DFT results

Task: estimate the B3PW91 result for substitutional Ru on the Nb site in fergusonite LaNbO4 (x_Ru = 12.5%).
Answer: calculated occupied-unoccupied gap 2.333 eV, M_tot per cell 1 μ_B and maximum local spin moment 0.669 μ_B

Q: What does PBEsol give for CuHg2AlTe4 [Pmn21]?
A: The calculated occupied-unoccupied gap is 0.127 eV and the calculated max. energy gap near EF is 0.287 eV.

Q: What does PBEsol+SOC give for Fe substituting for Pt in Tl2PtCl6 [Fm-3m] (1 in 4)?
A: The calculated occupied-unoccupied gap is 0.000 eV.

Task: estimate the HSE06 result for a neutral Mo antisite on the Te site (site 2 of 6) in ordered W0.25Mo0.75S0.5Te1.5 [Cm] (supercell size: 24 atoms).
Answer: calculated occupied-unoccupied gap 0.060 eV

Task: estimate the r²SCAN+D3(BJ) result for substitutional Si on the As site (site 2 of 6) in AlAs6In6Sb [Cm] (1-in-18 replacement).
Answer: calculated occupied-unoccupied gap 0.000 eV

Q: What does HSE06+D3(BJ) give for substitutional Pb on the As site (3-fold site) in As4Se3 [R-3m] (1-in-28 replacement)?
A: The calculated occupied-unoccupied gap is 0.000 eV.

Task: estimate the LC-ωPBE result for the copper mercury fluoride CuHgF5 [P-1].
Answer: calculated occupied-unoccupied gap 7.195 eV and maximum local spin moment 1.224 μ_B

Q: What does PBEsol give for Ge7S2Se4Te [R3m]?
A: The calculated occupied-unoccupied gap is 0.184 eV.

Q: What does TPSS give for a neutral missing Se atom (site 2 of 2) in ordered PbS0.125Se0.75Te0.125 [Cmmm] (supercell size: 32 atoms)?
A: The calculated occupied-unoccupied gap is 0.000 eV.

Q: What does PBEsol give for Al2As5B2In [Cm] (remark: doubtful: it relaxed to a cell whose proportions differ from the given one's by over 8%)?
A: The calculated occupied-unoccupied gap is 0.000 eV.

Q: What does DD-PBE0 give for substitutional Ge on the Ta site in sodium barium tantalum oxide NaBa3TaO6 [R-3c] (1-in-4 replacement)?
A: The calculated occupied-unoccupied gap is 0.000 eV, the M_tot per cell is 1 μ_B and the maximum local spin moment is 0.154 μ_B.

Q: What does DD-RSH-CAM give for Au substituting for Sn in 2H-SnS2 [P-3m1] (1 in 9)?
A: The calculated occupied-unoccupied gap is 0.000 eV.

Task: estimate the r²SCAN result for substitutional Cd on the Hg site in Ag2GeHgTe4 [I-4] (1-in-4 replacement).
Answer: calculated occupied-unoccupied gap 0.151 eV

Task: estimate the HSE06 result for a neutral missing Hg atom (site 2 of 4) in ordered Cd0.125Hg0.5Zn0.375S [P3m1] (supercell size: 48 atoms).
Answer: calculated occupied-unoccupied gap 0.000 eV and maximum local spin moment 0.087 μ_B

Task: estimate the r²SCAN result for a neutral In-on-P antisite (site 1 of 3) in In5AlP4Sb2 [Pmm2] (24-atom cell).
Answer: calculated occupied-unoccupied gap 0.000 eV

Q: What does HSE06+D3(BJ) give for Sb substituting for Sn (site 2 of 3) in HfSn3S8 [Pm] (1 in 6)?
A: The calculated occupied-unoccupied gap is 0.000 eV.

Q: What does GAM give for a neutral Ge-on-I antisite (next to 1 Ge and 2 Sr) in a sheet of SrGe2I6 (27-atom cell)?
A: The calculated occupied-unoccupied gap is 0.621 eV.

Task: estimate the PBEsol result for a neutral Tb vacancy in RbTbS2 [R-3m] (28-atom cell).
Answer: calculated occupied-unoccupied gap 0.000 eV

Q: What does DD-RSH-CAM give for a neutral missing Ge atom (5-fold site) in ordered Zr0.5Ti0.5GeO4 [Cm] (supercell size: 36 atoms)?
A: The calculated occupied-unoccupied gap is 2.502 eV, the M_tot per cell is 4 μ_B and the maximum local spin moment is 0.865 μ_B.

Task: estimate the N12 result for a neutral interstitial H atom in ordered Cd0.375Zn0.625Se [Pmm2] (supercell size: 32 atoms).
Answer: calculated occupied-unoccupied gap 0.000 eV

Q: What does LDA give for Hg2S2SeZn [Cm] (remark: doubtful: the k-points may have missed a band edge, or a crossing of bands)?
A: The calculated occupied-unoccupied gap is 0.125 eV.

Q: What does M06-SX give for a neutral missing Se atom (site 1 of 3) in Hg7Se3Te4 [Cm] (supercell size: 42 atoms)?
A: The calculated occupied-unoccupied gap is 0.157 eV.

Task: estimate the vdW-DF2 result for substitutional In on the Cd site in copper cadmium gallium telluride CuCd2GaTe4 [I-42m] (1-in-8 replacement).
Answer: calculated occupied-unoccupied gap 0.000 eV

Task: estimate the rMS-RPBEl result for a neutral missing Ga atom (site 1 of 2) in ordered Ga0.75Al0.25P0.5Sb0.5 [Amm2] (supercell size: 32 atoms).
Answer: calculated occupied-unoccupied gap 0.000 eV